Computed values

Formula	Case	Method	Remark	Result
the reaction Al(CH3)3* + CuI* → Al(CH3)3I* + Cu* on Al/Cu-terminated θ-CuAl2(101)	-	RPBE//rev-vdW-DF2	this method puts whole depositions too far uphill	energy of reaction with all species adsorbed separately 0.06 eV
splitting of adsorbed SiClF into adsorbed SiCl and one fluorine adatom on the silicon-terminated (210) face of HfSi (axis lengths b < c < a)	-	optB88-vdW//rev-vdW-DF2	not checked against measurements	energy of reaction with all species adsorbed separately -0.29 eV
a-SnO$_{2}$	reaction Sn-O + H2O → Sn-OH + H-O of one molecule with one Sn-O bond, for cleavage of one 2.05 Å bond selected for a low transition-state energy, where the attacked Sn has 5 O neighbors and the departing O has 3 Sn neighbors, with angles of 106° and 126° to the bond at that O	rev-vdW-DF2 on r2SCAN+rVV10 geometries	the same calculation in r2SCAN+rVV10 missed its lab check on reaction energies; a learned potential made the glass; other bonds change too; the search is unsure in glasses with a metal; the attacked bond doesn't fully break	product-state energy with the free molecule plus empty glass as the zero of energy (negative = more stable) -0.50 eV
cyclo[CH(SiI$_{2}$)CHCHCHCH]* → cyclo[CH(SiI)CHCHCHCH]* + I* on the Mo/Si-terminated tetragonal MoSi$_{2}$(110) surface	-	rev-vdW-DF2	not checked against measurements	energy of reaction with all species adsorbed separately -0.24 eV
reaction [CH3][N]1[SiH]2[N]([CH3])[C]12[CH3]* → cyclo[C(CH3)(NCH3)N(CH3)SiH]* on Ni/Si-terminated NiSi(010) (axes b < a < c)	-	optB88-vdW//rev-vdW-DF2	not checked against measurements; a pose with a barely broken bond is lower	energy of reaction with all species adsorbed separately 0.44 eV
reaction Hf(cyclo[CCHCHCHCH])Cp(NH)Cl* → Hf(cyclo[CCHCHCHCH])(NH)Cl* + (Cp)* on Hf/N-terminated HfN(100)	-	r2SCAN+rVV10//rev-vdW-DF2	this method puts whole depositions too far uphill	energy of reaction with all species adsorbed separately -0.49 eV
β-Si$_{3}$N$_{4}$(0001) with 6.0 surface NH$_{2}$ and 6.0 surface NH species per square nanometre	reaction N-SiH2(NHtBu)* + NH2 → N-SiH(NH2)(NHtBu)* + H (ligand's substitution by a radical; following N-H* + SiH2(NHtBu)2 → N-SiH2(NHtBu)* + tBuNH2; the grafted Si is bonded to one NH of the surface), cell cross-section 1.50 nm² parallel to the surface	RPBE//r2SCAN+rVV10	not checked against measurements	reaction energy from separated reactants to separated products -0.37 eV
the reaction H2* + I* → HI* + H* on Al/Sc-terminated Al3Sc(111) precovered with 6.0 I per nm²	1.16 nm² cell	r2SCAN+rVV10//rev-vdW-DF2	not checked against measurements	energy of reaction with all species adsorbed separately 0.66 eV